First-principles data

With DFT (PBEsol), we obtain for CdZnSi2As4 (I-4, no. 82) an enthalpy of formation of -0.13 eV/atom.
With MS-B86bl, we obtain for the Ca-Ti-Pt compound CaTi2Pt2 (I4/mmm, no. 139) an electronic density of states near the Fermi level (within about 0.2 eV) of 0.580 states/eV per atom.
Calculations on the Al-Mo-W-Co compound Al6MoWCo4 (I4/mmm, no. 139) (with the lattice vectors of Ti6MoWCo4) with r2SCAN meta-GGA (remark: without LO-TO splitting) yield a top zone-centre optical mode of 404 cm-1.
Calculations on the iridium nitride IrN2 (P21/c, no. 14) ((010) biaxial strain, ε = -1.2%) with DFT (PBEsol) yield an average volume per atom of 8.9 Å3/atom.
Calculations on MgAg2SiSe2S2 (Pc, no. 7) with r2SCAN meta-GGA yield a computed band gap Eg of 1.77 eV.
With PET-OMat-S (machine-learned potential), we obtain for the tantalum cobalt phosphide Ta4CoP (I422, no. 97) an enthalpy of formation of -0.56 eV/atom.
Calculations on the hafnium vanadium oxide HfV2O (Cmmm, no. 65) with SOGGA yield an electronic density of states near the Fermi level (within about 0.2 eV) of 1.057 states/eV per atom, an average electron speed at the Fermi level of 2.096 10⁵ m/s, a spin polarisation near the Fermi level of 4.45 % and a maximum atom-resolved spin moment of 0.205 Bohr magnetons.
With DFT (PBEsol), we obtain for Ra2Be4AsP3 (Amm2, no. 38) an aggregate shear-wave velocity VS of 2.942 km s⁻¹ and a Debye temperature from elastic constants of 365.0 K.